{"formula": "Cs4Ag3InTe4Cl2", "sg": "C222", "xc": "DFT (r2SCAN)", "density [g/cm³]": 5.21, "energy above competing phases [meV/atom]": 30, "cohesive energy [eV/atom]": 2.91}
{"formula": "RbFeO(SO4)", "sg": "Pca21", "xc": "DFT (r2SCAN)", "density [g/cm³]": 3.04, "energy above competing phases [meV/atom]": 41, "cohesive energy [eV/atom]": 4.58}
{"formula": "CsLa2CuSe6", "sg": "C2/c, no. 15", "xc": "r2SCAN+rVV10", "density [g/cm³]": 5.33, "energy above competing phases [meV/atom]": 18, "cohesive energy [eV/atom]": 4.46}
{"formula": "LaYNiMnO6", "sg": "Pc, no. 7", "xc": "DFT (r2SCAN)", "density [g/cm³]": 6.47, "energy above competing phases [meV/atom]": 18, "cohesive energy [eV/atom]": 6.13}
{"formula": "LiZrIrSn", "sg": "F-43m, no. 216", "xc": "DFT (r2SCAN)", "density [g/cm³]": 10.09, "energy above competing phases [meV/atom]": -128, "cohesive energy [eV/atom]": 5.26}
{"formula": "GeIr2Se4", "sg": "C2/m", "xc": "DFT (r2SCAN)", "density [g/cm³]": 8.41, "energy above competing phases [meV/atom]": 226, "cohesive energy [eV/atom]": 4.25}
{"formula": "Li4RuH6", "sg": "Im-3m", "xc": "r2SCAN+rVV10", "density [g/cm³]": 2.15, "energy above competing phases [meV/atom]": 12, "cohesive energy [eV/atom]": 2.95}
{"formula": "CsCrCl3", "sg": "C2/c, no. 15", "xc": "r2SCAN+rVV10", "density [g/cm³]": 3.57, "cohesive energy [eV/atom]": 3.58}
{"formula": "KSb(BF4)F3", "sg": "Pmn2_1, no. 31", "xc": "DFT (PBE)", "density [g/cm³]": 2.32, "energy above competing phases [meV/atom]": 44, "cohesive energy [eV/atom]": 4.49}
{"formula": "CsAu2Bi", "sg": "I4_1/amd, no. 141", "xc": "r2SCAN+rVV10", "density [g/cm³]": 7.94, "energy above competing phases [meV/atom]": 192, "cohesive energy [eV/atom]": 2.87, "states at Fermi level [per eV per atom]": 0.14}
{"formula": "LaGaOS2", "sg": "Pbcm, no. 57", "xc": "DFT (r2SCAN)", "density [g/cm³]": 5.16, "cohesive energy [eV/atom]": 5.26}
{"formula": "HfZrFe4", "sg": "F-43m, no. 216", "xc": "DFT (r2SCAN)", "density [g/cm³]": 9.29, "energy above competing phases [meV/atom]": 2, "cohesive energy [eV/atom]": 5.34, "states at Fermi level [per eV per atom]": 0.55}
{"formula": "AgMn2FeSe4", "sg": "P-42m, no. 111", "xc": "DFT (r2SCAN)", "density [g/cm³]": 4.96, "energy above competing phases [meV/atom]": 61, "cohesive energy [eV/atom]": 3.58}
{"formula": "Ca3CCl2", "sg": "Immm, no. 71", "xc": "r2SCAN+rVV10", "density [g/cm³]": 2.63, "cohesive energy [eV/atom]": 4.25}
{"formula": "Ti3V2B4C3", "sg": "P-3m1, no. 164", "xc": "DFT (PBE)", "density [g/cm³]": 5.02, "energy above competing phases [meV/atom]": 41, "cohesive energy [eV/atom]": 7.07, "states at Fermi level [per eV per atom]": 0.24}
{"formula": "Sc7As9", "sg": "Fm-3m, no. 225", "xc": "DFT (r2SCAN)", "density [g/cm³]": 4.98, "cohesive energy [eV/atom]": 4.68, "states at Fermi level [per eV per atom]": 0.059}